We ran PBEsol on InCuOS (R-3m) and found that its mean atomic volume is 14 Å³/atom.

When ordered Sn0.5Ge0.4Si0.1 (Imm2, #44) (pressure: 2 GPa) is calculated with HSE06, the mean atomic volume is 27 Å³/atom.

We ran r2SCAN+D3(BJ) on NaLi2AcP2 (P-3m1, #164) and found that its mean atomic volume is 20 Å³/atom.

We ran r2SCAN+SOC on Ti2V (Cmcm) and found that its mean atomic volume is 16 Å³/atom.